First-principles data

Formula	Space group	Case	Method	Result
Ti4GeSbN2	P-6m2	-	DFT-r2SCAN	mean Bader atomic volume of titanium 9.6 Å^3; mean Bader atomic volume of germanium 22.2 Å^3; mean Bader atomic volume of antimony 24.9 Å^3; mean Bader atomic volume of nitrogen 12.0 Å^3
scheelite-type NaTcO4	I41/a	-	r²SCAN shifted to the HSE06 gap	threshold energy for direct absorption of 1 per micrometer 4.48 eV; computed absorption onset relative to the band gap 0.27 eV; threshold energy for direct absorption of 10 per micrometer 4.61 eV; optical absorption coefficient for vertical transitions at a wavelength of 589 nm 0.00 per μm; theoretical maximum power conversion efficiency of a 0.5 μm thick solar cell from direct absorption 0.0 %
Sc2ZrP3 (scandium zirconium phosphide)	Pnma	-	DFT-r2SCAN	principal EFG component Vzz at the Zr site -0.68 ×10²¹ V/m²; quadrupole asymmetry parameter for zirconium 0.90; magnitude of the Zr quadrupole coupling constant 2.90 MHz; frequency of the uppermost Zr NQR line 0.779 MHz
Cs2Be2F7 (cesium beryllium fluoride)	C2/m	-	DFT-r2SCAN	cell volume per atom 16.9 A^3/atom
Ca2ZnSb (calcium zinc antimonide)	Amm2	-	r²SCAN+rVV10	reflectance at a wavelength of 450 nm 34 %; reflectance at a wavelength of 550 nm 46 %; reflectance at a wavelength of 633 nm 45 %; reflectance at a wavelength of 650 nm 43 %
SmCuSn intermetallic	P63/mmc	-	DFT-r2SCAN	resistivity–mean free path product along the worst axis 56.7 ×10⁻¹⁶ Ω m²
LaY2ScTe4	P2/m	-	r²SCAN+rVV10	perceptual lightness L* 52; CIE 1976 a* coordinate 20; b* 15; C* (CIELAB color) 25
LaBi2 intermetallic	Cmmm	-	r²SCAN+rVV10	ρ 9.68 g/cm3
Li3DySb2 (lithium dysprosium antimonide)	P-3m1	-	DFT-r2SCAN	principal EFG component Vzz at the Sb site 0.63 ×10²¹ V/m²; quadrupole asymmetry parameter for antimony 0.00; magnitude of the Sb quadrupole coupling constant 8.32 MHz; frequency of the uppermost Sb NQR line 2.49 MHz
Sr2AgSn3 intermetallic	Fmmm	-	DFT-r2SCAN	Sr 4d projected DOS at the Fermi level (states/eV per Sr atom) 0.29; Ag 4d projected DOS at the Fermi level (states/eV per Ag atom) 0.022; Sn 5s projected DOS at the Fermi level (states/eV per Sn atom) 0.017; Sn 5p projected DOS at the Fermi level (states/eV per Sn atom) 0.23
AlRhO2 (aluminum rhodium oxide)	P63/mmc	-	DFT-r2SCAN	Al 3p projected DOS at the Fermi level (states/eV per Al atom) 0.007; Rh 4d projected DOS at the Fermi level (states/eV per Rh atom) 1.59; O 2p projected DOS at the Fermi level (states/eV per O atom) 0.082
HgCd(SeCN)4	I-4	-	DFT-r2SCAN	band gap pressure coefficient -180 meV/GPa; computed dE_g/d ln V 1.09 eV; computed volume deformation potential of the minimum direct band gap 1.89 eV; bulk modulus of elasticity 6.1 GPa
Ra2SnTe2S2	P21/m	-	r²SCAN+rVV10	mean net atomic charge of Ra from Bader analysis 1.51 e; mean net atomic charge of Sn from Bader analysis 1.11 e; mean net atomic charge of Te from Bader analysis -0.90 e; mean net atomic charge of S from Bader analysis -1.17 e
CuAgAu6	P4/mmm	-	DFT-r2SCAN	imaginary part of the interband dielectric function at 3 eV 7.9; imaginary part of the interband dielectric function at 5 eV 4.4
MnNiSb2	P-3m1	121Sb Mössbauer spectrum	DFT-r2SCAN	δ(Sb) relative to InSb 0.00 mm/s; eQV_zz(Sb) -3.91 mm/s; principal EFG component Vzz at the Sb site 8.93 ×10²¹ V/m²; quadrupole asymmetry parameter for antimony 0.00
SrAuZn intermetallic	Pnma	-	DFT-r2SCAN	cell volume per atom 23.7 A^3/atom
MnZnGa2 intermetallic	P4/mmm	-	DFT-r2SCAN	D(EF) 0.22 per eV per atom
Ti5Mn4Al	P4/mmm	-	DFT-r2SCAN	dip position in the reflection spectrum 460 nm; reflectivity at the bottom of the spectral dip 52 %
C14H11ClN2O	P-1	-	r²SCAN+SOC	energy separation of the spin-split valence bands 0.00 meV; spin-splitting parameter α of the valence band 0.00 eV Å; spin-splitting energy ΔE (CB) 0.00 meV; conduction-band spin-splitting coefficient α 0.00 eV Å
C12H18Cl4N2OZn	P-1	-	r²SCAN+rVV10	energy above the hull (EAH) 114 meV atom⁻¹; cohesive energy (E_coh) 4.42 eV/atom; ρ 1.68 g/cm3
Na2MgUS4 (sodium magnesium uranium sulfide)	P2/m	-	DFT-r2SCAN	cell volume per atom 21.7 A^3/atom
La3Ni2Pt7 intermetallic	R-3m	-	DFT-r2SCAN	resistivity–mean free path product along the worst axis 24.2 ×10⁻¹⁶ Ω m²; transport spin polarisation 1 %
AgZn6In intermetallic	Pmm2	-	DFT-r2SCAN	imaginary part of the interband dielectric function at 0.5 eV 88; imaginary part of the interband dielectric function at 0.75 eV 51; imaginary part of the interband dielectric function at 1 eV 40; imaginary part of the interband dielectric function at 1.25 eV 57; imaginary part of the interband dielectric function at 1.5 eV 60; imaginary part of the interband dielectric function at 2 eV 36
ScTa2C2 (scandium tantalum carbide)	C2/c	-	DFT-r2SCAN	mean Bader atomic volume of scandium 10.0 Å^3; mean Bader atomic volume of tantalum 16.0 Å^3; mean Bader atomic volume of carbon 12.9 Å^3